First-principles data

BC2Sc2 in I4/mmm, r2SCAN structure / DFT-r2SCAN / average Fermi velocity: 4.74 ×10⁵ m/s
CPbTi2 MAX phase, r2SCAN structure / DFT-HSE06 / average Fermi velocity: 6.35 ×10⁵ m/s
CuHf5Sb3 in P63/mcm, r2SCAN structure / r2SCAN with spin–orbit coupling / average Fermi velocity: 3.91 ×10⁵ m/s
BaTl2 in P63/mmc, r2SCAN structure / DFT-HSE06 / average Fermi velocity: 7.46 ×10⁵ m/s
ZrMoGe in Pnma, r2SCAN structure, axes b < a < c / r2SCAN with spin–orbit coupling / average Fermi velocity: 4.04 ×10⁵ m/s
HgMg2 in Pnma, r2SCAN structure, axes b < a < c / DFT-r2SCAN / average Fermi velocity: 10.5 ×10⁵ m/s
Ca7Tl3N2 in Cmmm, r2SCAN structure, axes c < a < b / DFT-PBEsol / average Fermi velocity: 4.55 ×10⁵ m/s
L12 Ir3Ti, r2SCAN structure / r2SCAN with spin–orbit coupling / average Fermi velocity: 5.31 ×10⁵ m/s